DFT results

Within DFT-PBE, the (010) facet of monoclinic ordered Zr0.5Ti0.5O2 (Pc) (film thickness 15.0 Å) is found to have a surface energy of 1.21 J/m2.
Within DFT-r2SCAN, the (10-10) surface of HfNi2Sb (P63/mmc) (10.8 Å film) is found to have a surface energy of 2.20 J/m2.
Within PBE+D3(BJ), the (010) facet of monoclinic GeSi2N4 (P21/m) (film thickness 5.9 Å) (remark: doubtful: it includes the strain energy of another functional's geometry) is found to have a surface energy of 2.65 J/m2.
Within SevenNet-0 (machine-learned potential), the (10-10) facet of rhombohedral FePd (R-3m) (film thickness 5.4 Å) is found to have a surface energy of 1.93 J/m2.
The (001) facet of orthorhombic NiAl2 (Immm) (film thickness 4.0 Å) was studied in DFT-PBE, where its surface energy equals 1.53 J/m2.
Within DFT-PBEsol, the (11-20) facet of hexagonal LiCdSn (P63/mmc) (film thickness 9.6 Å) is found to have a surface energy of 0.52 J/m2.
The (110) facet of InSb (film thickness 9.3 Å) was studied in DFT-PBEsol (remark: doubtful: it includes the strain energy of another functional's geometry), where its surface energy equals 0.43 J/m2.
Within PET-OMAD-S (machine-learned potential), the (11-20) facet of rhombohedral TaNbCN (R-3m) (film thickness 7.8 Å) is found to have a surface energy of 2.97 J/m2.
Within PET-OMat-S (machine-learned potential), the (100) surface of In2AlSb2As (Imm2) (8.8 Å film) is found to have a surface energy of 0.40 J/m2.
The (11-20) facet of WC-type MoN (P-6m2) (film thickness 7.1 Å) was studied in PET-OMAD-S (machine-learned potential), where its surface energy equals 2.10 J/m2.
The (100) facet of monoclinic ordered In0.4Ga0.6As (C2) (film thickness 9.2 Å) was studied in DFT-PBE (remark: doubtful: it includes the strain energy of another functional's geometry), where its surface energy equals 0.65 J/m2.
Within DFT-PBE, the (0001) facet of ilmenite-type NiTiO3 (film thickness 18.4 Å) is found to have a surface energy of 1.39 J/m2.